Computed values

PBEsol predicts that orthorhombic Co3IrGa4 [Pmmm] has a Hill-averaged Poisson ratio of 0.353, a longitudinal sound velocity vl (polycrystalline) of 5.195 km/s, a S-wave velocity of the polycrystalline material of 2.474 km/s and a Debye temperature (elastic) of 360.5 K. PBEsol predicts that Ir2As2TeSe [P21] has a Hill-averaged Poisson ratio of 0.250, a longitudinal sound velocity vl (polycrystalline) of 5.188 km/s, a S-wave velocity of the polycrystalline material of 2.996 km/s and a Debye temperature (elastic) of 374.0 K. r2SCAN gives orthorhombic Fe6In2SnPb3 [Imm2] (remark: not the ground state) a Hill-averaged Poisson ratio of 0.256, a longitudinal sound velocity vl (polycrystalline) of 3.712 km/s, a S-wave velocity of the polycrystalline material of 2.126 km/s and a Debye temperature (elastic) of 261.1 K. SOGGA11 predicts that CaF2-type CoSi2 has a Hill-averaged Poisson ratio of 0.337, a longitudinal sound velocity vl (polycrystalline) of 7.000 km/s, a S-wave velocity of the polycrystalline material of 3.467 km/s and a Debye temperature (elastic) of 491.7 K. When CoSi2 (Fm-3m) is measured, the Debye temperature is 520 K (calorimetric, low-temperature specific heat). PBEsol predicts that tetragonal Mn2FeCoAl2 [P4mm] has a Hill-averaged Poisson ratio of 0.247, a longitudinal sound velocity vl (polycrystalline) of 7.146 km/s, a S-wave velocity of the polycrystalline material of 4.140 km/s and a Debye temperature (elastic) of 608.7 K. PBEsol gives monoclinic CoMn2S4 [C2/m] (remark: not the ground state) a Hill-averaged Poisson ratio of 0.212, a longitudinal sound velocity vl (polycrystalline) of 6.515 km/s, a S-wave velocity of the polycrystalline material of 3.936 km/s and a Debye temperature (elastic) of 551.1 K. HSE06 predicts that antifluorite Mg2C has a Hill-averaged Poisson ratio of 0.158, a longitudinal sound velocity vl (polycrystalline) of 9.271 km/s, a S-wave velocity of the polycrystalline material of 5.911 km/s and a Debye temperature (elastic) of 817.9 K. PBEsol gives cubic YRuRhSn [F-43m] a Hill-averaged Poisson ratio of 0.290, a longitudinal sound velocity vl (polycrystalline) of 5.225 km/s, a S-wave velocity of the polycrystalline material of 2.841 km/s, a Debye temperature (elastic) of 364.1 K and a mean Fermi speed of 4.184 10⁵ m/s.